{"formula": "reaction Mo(CH2CHCH2)Cp(CO)* → Mo(CH2CHCH2)(Cp)* + CO* on Mo(321)", "xc": "r2SCAN+rVV10//rev-vdW-DF2", "remark": "this method puts whole depositions too far uphill", "reaction energy (each species adsorbed separately) [eV]": -0.04}
{"formula": "clean W(110) surface", "case": "reaction TaCl5 → TaCl4* + Cl* at a full inhibitor layer of butanethiol (bound by BuSH → C4H9* + S* + ½ H2; 2.7 per nm²), less one molecule per cell,, 1.48 nm² surface unit cell", "xc": "r2SCAN+rVV10", "remark": "not checked against measurements; the inhibitors move aside, over an unknown barrier", "reaction energy (from the separated reactants to the adsorbed products) [eV]": -3.16}
{"formula": "amorphous Al2O3 film surface with an areal OH density of 7.2/nm²", "case": "reaction O-H* + WF6 → O-WF5* + HF at a full inhibitor layer of bis(dimethylamino)dimethylsilane (bound by SiMe2(NMe2)2 + H* → SiC4H12N* + C2H7N; 1.8 per nm²), less one molecule per cell,, 1.11 nm² surface unit cell", "xc": "HSE06-D3(BJ)//r2SCAN+rVV10", "remark": "not checked against measurements; one patch of a glass that a learned potential made; other bonds change too; the slab has a lower form", "reaction energy (from the separated reactants to the adsorbed products) [eV]": -1.91, "reaction energy (from the separated reactants to the separated products) [eV]": -1.23}
{"formula": "clean Ru(0001) surface", "case": "reaction MoO2Cl2 → MoO2Cl2* (between the inhibitors) at a full inhibitor layer of butanethiol (bound by BuSH → C4H9S* + ½ H2; 5.7 per nm²), less one molecule per cell,, 1.57 nm² surface unit cell", "xc": "r2SCAN+rVV10", "remark": "not checked against measurements", "reaction energy (from the separated reactants to the adsorbed products) [eV]": -3.02}